* Ge2MoN4 [No. 194], elements: metals: DFT-r2SCAN energy of the cheapest swap of two unlike atoms 6.98 eV
* KAuIn2SeS3 [No. 156], elements: metals: r2SCAN+rVV10 energy of the cheapest swap of two unlike atoms 1.76 eV
* KGaPo2 [No. 140], elements: metals: DFT-r2SCAN energy of the cheapest swap of two unlike atoms 2.70 eV
* Th2N2Po [No. 139], elements: metals: DFT-r2SCAN energy of the cheapest swap of two unlike atoms 11.97 eV
* La3Si2 [No. 148], elements: metals: DFT-r2SCAN (remark: another defect is cheaper) energy of the cheapest swap of two unlike atoms 2.50 eV
* BaCuScS3 [No. 63], elements: metals: DFT-r2SCAN energy of the cheapest swap of two unlike atoms 2.34 eV
* CsAgThTe3 [No. 63], elements: metals: r2SCAN+rVV10 energy of the cheapest swap of two unlike atoms 2.44 eV
* D019 MoRh3 [P63/mmc], elements: metals: DFT-r2SCAN energy of the cheapest swap of two unlike atoms 1.00 eV
* arsenopyrite-type RuSbS, elements: metals: r2SCAN+rVV10 energy of the cheapest swap of two unlike atoms 5.28 eV
* orthorhombic RhSi, elements: metals: DFT-r2SCAN energy of the cheapest swap of two unlike atoms 3.96 eV
* ThTe4 [P4/nbm], elements: metals: r2SCAN+rVV10 energy of the cheapest swap of two unlike atoms 2.76 eV
* Ge4SiS6 [No. 9]: r2SCAN+rVV10 energy of the cheapest swap of two unlike atoms 0.94 eV